Task: estimate the PBEsol result for polar orthorhombic (Pca21) HfO2 with Si on 6.25% of the cation sites ((111) film at 0% biaxial strain, one quasi-random Hf30Si2O64 cell, single domain, axis 1 the long one and 3 along the polarization as counted from fluorite) (remark: not checked against measurements).
Answer: elastic constant C44 83 GPa, elastic constant C55 49 GPa and elastic constant C66 99 GPa

Q: What does PBEsol give for aluminum- and cerium-doped Pca2_1 HfO2 with the two dopants on 12.5% and 6.25% of the cation sites respectively and 3.12% of the O sites vacant for charge compensation (zero external stress, one Hf26Al4Ce2O62 SQS supercell, one domain, index 1 for the long axis and 3 for the polar axis, pointing along P relative to fluorite) (remark: not checked against measurements)?
A: The elastic constant C44 is 72 GPa, the elastic constant C55 is 35 GPa and the elastic constant C66 is 83 GPa.

Q: What does r2SCAN give for O-deficient orthorhombic Pca2_1 Hf0.5Zr0.5O2 with uncompensated vacancies on 1.56% of the O sites ((001) film, -2% biaxial strain, Hf16Zr16O63 SQS cell, single domain, axis 1 = long axis, axis 3 ∥ P (fluorite reference)) (remark: not checked against measurements)?
A: The elastic constant C44 is 95 GPa, the elastic constant C55 is 101 GPa and the elastic constant C66 is 149 GPa.

Task: estimate the r2SCAN result for polar orthorhombic (Pca21) Hf0.5Zr0.5O2 with Sc on 6.25% of the cation sites and compensating vacancies on 1.56% of the O sites ((001) film at -3% biaxial strain, one quasi-random Hf15Zr15Sc2O63 cell, single domain, axis 1 the long one and 3 along the polarization as counted from fluorite) (remark: not checked against measurements).
Answer: elastic constant C44 89 GPa, elastic constant C55 98 GPa and elastic constant C66 143 GPa

Q: What does LDA give for HfO2 (polar orthorhombic Pca2₁) doped with La on 6.25% of the cation sublattice and charge-balanced by vacancies on 1.56% of O sites ((111) film, -1% biaxial strain, Hf30La2O63 SQS cell, single domain, axis 1 = long axis, axis 3 ∥ P (fluorite reference)) (remark: not checked against measurements)?
A: The elastic constant C44 is 93 GPa, the elastic constant C55 is 92 GPa and the elastic constant C66 is 126 GPa.

Q: What does LDA give for polar orthorhombic (Pca21) ZrO2 with Mg on 3.12% of the cation sites and compensating vacancies on 1.56% of the O sites ((111) film at -2% biaxial strain, one quasi-random Zr31MgO63 cell, single domain, axis 1 the long one and 3 along the polarization as counted from fluorite) (remark: not checked against measurements)?
A: The elastic constant C44 is 83 GPa, the elastic constant C55 is 91 GPa and the elastic constant C66 is 125 GPa.

Q: What does r2SCAN+rVV10 give for polar orthorhombic (Pca21) Hf0.5Zr0.5O2 with N on 6.25% of the anion sites and compensating vacancies on 3.12% of the O sites (stress-free, one quasi-random Hf16Zr16O58N4 cell, single domain, axis 1 the long one and 3 along the polarization as counted from fluorite) (remark: not checked against measurements)?
A: The elastic constant C44 is 76 GPa, the elastic constant C55 is 78 GPa and the elastic constant C66 is 105 GPa.

Q: What does LDA give for polar orthorhombic (Pca21) Hf0.5Zr0.5O2 with Ba on 3.12% of the cation sites and compensating vacancies on 1.56% of the O sites ((111) film at -1% biaxial strain, one quasi-random Zr16Hf15BaO63 cell, single domain, axis 1 the long one and 3 along the polarization as counted from fluorite) (remark: not checked against measurements)?
A: The elastic constant C44 is 90 GPa, the elastic constant C55 is 95 GPa and the elastic constant C66 is 127 GPa.